B on Ti's site in amorphous TiSi, mean over sites by r²SCAN (remark: not checked against measurements; a learned potential made the glass) -> substitution energy relative to bulk B and bulk Ti 2.52 eV
V at an Ta site in a-Ru<sub>37</sub>Ta<sub>37</sub>N<sub>26</sub>, mean over sites by r²SCAN (remark: not checked against measurements; a learned potential made the glass; only 2 sites gave a value) -> substitution energy relative to bulk V and bulk Ta 0.40 eV
one S atom filling a monovacancy 2.5 Å beneath the Mo(111) surface by r²SCAN+rVV10 on rescaled rev-vdW-DF2 geometries (remark: the same calculation in rev-vdW-DF2 missed its lab check on pure metals) -> incorporation energy of S in place of Mo (vs. gaseous H<sub>2</sub>S less H<sub>2</sub> for S, crystalline Mo for the removed atom) 1.61 eV, energy of segregation from the corresponding site 5.2 Å deep to this site (negative if favorable) -0.07 eV
zirconium substituting for a single nickel atom 0.7 Å beneath the nickel-terminated (100) surface of delta-Ni<sub>2</sub>Si, axes b < a < c by r²SCAN+rVV10 on rescaled rev-vdW-DF2 geometries (remark: the same calculation in rev-vdW-DF2 missed its lab check on pure metals; the clean slab may be magnetic) -> substitution energy of Zr for Ni relative to solid Zr and ferromagnetic bulk Ni 0.31 eV